Simulation summary

| Crystal | Case | Method | Remark | Transition level below conduction band (+2/0, between each charge's most stable site) [eV] |
|---|---|---|---|---|
| O-site vacancy in an amorphous InGaZnO4 model cooled at 270 K/ps | 168-atom sample no. 2 | r2SCAN | a learned potential made the glass; not checked against measurements; the RPA puts such levels lower in energy; corrected for the glass's own relaxation | -0.41 |